First-principles data

Within SCAN, ordered In0.25Ga0.75Sb in P-4m2 (remark: doubtful: the cell isn't fully relaxed) is found to have a formation energy from the elements of -0.15 eV per atom. Within PBE+D3(BJ), Pt4 S1 Se4 Te3 in Pm (+3.6% shear strain between [010] and [001]) (remark: doubtful) is found to have a N(E) within ~0.4 eV of E_F of 0.311 states/eV per atom. Within vdW-DF-C09, O6 Sn1 Sr2 Ti1 in Fm-3m (on the lattice of Ba2TiSnO6) (remark: doubtful) is found to have a hole conductivity effective mass (directional harmonic mean) of 1.169 m₀. Within revPBE, face-centered cubic Pt is found to have a N(E) within ~0.2 eV of E_F of 1.929 states/eV per atom and a mean Fermi velocity ⟨v_F⟩ of 3.934 10⁵ m/s. TaNbW2S4Se4 in P-6m2 was studied in PBE+D3(BJ), where its formation energy from the elements equals -0.87 eV per atom. Within HSE06@PBE, Hf1 O8 Sn3 in I-42m (at 10 GPa) is found to have a theoretical smallest valence-to-conduction band gap at the same k-point of 4.031 eV. C2 Cr1 Ti1 in R-3m (+1.6% biaxial strain in the (0001) plane) was studied in DFT-PBEsol, where its theoretical energy band gap equals 0.00 eV. Ni1 Pt1 W1 in Imm2 was studied in DFT-PBEsol, where its V/N equals 13.6 Å³/atom.